[the study of a defect (r2SCAN, against HSE06's band edges)] Bi₃LuO₆ in R3̄, lithium substitutional on bismuth (LiBi): defect formation energy E_f (EF at midgap, most favorable chemical potentials) = -0.35 eV
[the study of a defect (r2SCAN, against HSE06's band edges)] Ca₂GeO₄ in Pnma, interstitial silicon (Siᵢ): defect formation energy E_f (EF at midgap, most favorable chemical potentials) = 2.53 eV, interstitial E_f at EF = Eg/2 (elemental chemical potential) = -1.13 eV
[the study of a defect (r2SCAN, against HSE06's band edges, with one trapped carrier's self-interaction removed)] SrTe₃O₈ in P4₂/m, lead substitutional on tellurium (PbTe): defect formation energy E_f (EF at midgap, most favorable chemical potentials) = 1.17 eV
[the study of a defect (r2SCAN+rVV10, against HSE06's band edges)] AgP15 in P-1, Rh on P's site: defect formation energy E_f (EF at midgap, most favorable chemical potentials) = 3.11 eV
[the study of a defect (r2SCAN, against HSE06's band edges)] RhSc₃O₆ in R3̄, interstitial palladium (Pdᵢ): defect formation energy E_f (EF at midgap, most favorable chemical potentials) = 4.96 eV, interstitial E_f at EF = Eg/2 (elemental chemical potential) = 4.96 eV, defect formation energy at mid-gap on the lowest-energy site under the most favorable growth conditions = 4.96 eV
[the study of a defect (r2SCAN, against HSE06's band edges)] InS in Pnnm, phosphorus substitutional on sulfur (PS): defect formation energy E_f (EF at midgap, most favorable chemical potentials) = 1.11 eV
[the study of a defect (r2SCAN+rVV10, against HSE06's band edges)] MgCdGe2As4 in I-4, interstitial Zn: defect formation energy E_f (EF at midgap, most favorable chemical potentials) = 2.07 eV, interstitial E_f at EF = Eg/2 (elemental chemical potential) = 1.39 eV
[the study of a defect (r2SCAN+rVV10, against HSE06's band edges)] Ga₇Te₁₀ in R32, interstitial iron (Feᵢ): defect formation energy E_f (EF at midgap, most favorable chemical potentials) = 1.35 eV, interstitial E_f at EF = Eg/2 (elemental chemical potential) = 1.35 eV
[the study of a defect (r2SCAN+rVV10, against HSE06's band edges)] Sb4Se3S3 in Pmc21, Zn on Sb's site: defect formation energy E_f (EF at midgap, most favorable chemical potentials) = 0.77 eV
[the study of a defect (r2SCAN+rVV10, against HSE06's band edges)] SiSeS in P21/c, I on Se's site: defect formation energy E_f (EF at midgap, most favorable chemical potentials) = 1.83 eV
[the study of a defect (r2SCAN, against HSE06's band edges)] spinel Y2CdSe4 in Fd-3m, Se vacancy: defect formation energy E_f (EF at midgap, most favorable chemical potentials) = 0.76 eV
[the study of a defect (r2SCAN+rVV10, against HSE06's band edges)] ordered InSb₀.₅As₀.₅ in P4̄m2, interstitial nickel (Niᵢ): defect formation energy E_f (EF at midgap, most favorable chemical potentials) = 1.64 eV, interstitial E_f at EF = Eg/2 (elemental chemical potential) = 1.32 eV
[the study of a defect (r2SCAN, against HSE06's band edges, with one trapped carrier's self-interaction removed)] Bi3Al5O12 in Ia-3d, N on O's site: defect formation energy E_f (EF at midgap, most favorable chemical potentials) = 2.64 eV
[the study of a defect (r2SCAN+rVV10, against HSE06's band edges)] ordered GeSe₀.₂₅S₀.₇₅ in P1̄, zirconium substitutional on germanium (ZrGe): defect formation energy E_f (EF at midgap, most favorable chemical potentials) = 2.32 eV
[the study of a defect (r2SCAN, against HSE06's band edges, with one trapped carrier's self-interaction removed)] wolframite-type TaGaO₄, interstitial lithium (Liᵢ): defect formation energy E_f (EF at midgap, most favorable chemical potentials) = -0.09 eV, interstitial E_f at EF = Eg/2 (elemental chemical potential) = -2.24 eV
[the study of a defect (r2SCAN, against HSE06's band edges)] Sr12Al14O33 in I-4, interstitial S: defect formation energy E_f (EF at midgap, most favorable chemical potentials) = 0.65 eV, interstitial E_f at EF = Eg/2 (elemental chemical potential) = -0.71 eV
[the study of a defect (r2SCAN, against HSE06's band edges)] ilmenite-type TiZnO₃, oxygen interstitial (Oᵢ): defect formation energy E_f (EF at midgap, most favorable chemical potentials) = 3.05 eV, interstitial E_f at EF = Eg/2 (elemental chemical potential) = 1.95 eV
[the study of a defect (r2SCAN, against HSE06's band edges)] CdAg₄Ge₂S₇ in Cc, interstitial hydrogen (Hᵢ): defect formation energy E_f (EF at midgap, most favorable chemical potentials) = 1.06 eV
[the study of a defect (r2SCAN+rVV10, against HSE06's band edges)] LiTlSe in P4/nmm, interstitial H: defect formation energy E_f (EF at midgap, most favorable chemical potentials) = 1.26 eV
[the study of a defect (r2SCAN, against HSE06's band edges)] o-Zr₃N₄, indium substitutional on zirconium (InZr): defect formation energy E_f (EF at midgap, most favorable chemical potentials) = 2.28 eV
[the study of a defect (r2SCAN, against HSE06's band edges)] α-PbO2-type SnO2 in Pbcn, Ru on Sn's site: defect formation energy E_f (EF at midgap, most favorable chemical potentials) = -0.14 eV
[the study of a defect (r2SCAN, against HSE06's band edges)] chalcopyrite MgGeAs₂, bismuth substitutional on germanium (BiGe): defect formation energy E_f (EF at midgap, most favorable chemical potentials) = 1.26 eV
[the study of a defect (r2SCAN, against HSE06's band edges)] Al₂Ge₂O₇ in C2/c, interstitial carbon (Cᵢ): defect formation energy E_f (EF at midgap, most favorable chemical potentials) = 3.63 eV, interstitial E_f at EF = Eg/2 (elemental chemical potential) = 3.63 eV
[the study of a defect (r2SCAN, against HSE06's band edges)] Y₂Si₂O₇ in P2₁/m, interstitial cobalt (Coᵢ): defect formation energy E_f (EF at midgap, most favorable chemical potentials) = 2.24 eV, interstitial E_f at EF = Eg/2 (elemental chemical potential) = 2.24 eV
[the study of a defect (r2SCAN, against HSE06's band edges)] Cu2CdSiSe4 in Pmn21, interstitial Mg: defect formation energy E_f (EF at midgap, most favorable chemical potentials) = 2.63 eV, interstitial E_f at EF = Eg/2 (elemental chemical potential) = 0.27 eV
[the study of a defect (r2SCAN+rVV10, against HSE06's band edges, with one trapped carrier's self-interaction removed)] SnSCNF in Pnma, interstitial potassium (Kᵢ): defect formation energy E_f (EF at midgap, most favorable chemical potentials) = 1.75 eV, interstitial E_f at EF = Eg/2 (elemental chemical potential) = -1.46 eV
[the study of a defect (r2SCAN, against HSE06's band edges)] Zr2ON2 in C2/m, interstitial Ni: defect formation energy E_f (EF at midgap, most favorable chemical potentials) = 1.27 eV, interstitial E_f at EF = Eg/2 (elemental chemical potential) = 1.27 eV
[the study of a defect (r2SCAN+rVV10, against HSE06's band edges, with one trapped carrier's self-interaction removed)] ZnErRbSe₃ in Cmcm, antimony substitutional on selenium (SbSe): defect formation energy E_f (EF at midgap, most favorable chemical potentials) = 1.12 eV
[the study of a defect (r2SCAN, against HSE06's band edges)] chalcopyrite AgInS2 in I-42d, Pd on Ag's site: defect formation energy E_f (EF at midgap, most favorable chemical potentials) = 1.12 eV
[the study of a defect (r2SCAN, against HSE06's band edges)] GaCuSeS in I2₁2₁2₁, antimony substitutional on selenium (SbSe): defect formation energy E_f (EF at midgap, most favorable chemical potentials) = 1.27 eV
[the study of a defect (r2SCAN, against HSE06's band edges)] CaTa4O11 in P6322, Cr on Ta's site: defect formation energy E_f (EF at midgap, most favorable chemical potentials) = 0.88 eV
[the study of a defect (r2SCAN+rVV10, against HSE06's band edges)] ordered Hg₀.₇₅Zn₀.₂₅S in P4̄3m, interstitial beryllium (Beᵢ): defect formation energy E_f (EF at midgap, most favorable chemical potentials) = 0.79 eV, interstitial E_f at EF = Eg/2 (elemental chemical potential) = -1.20 eV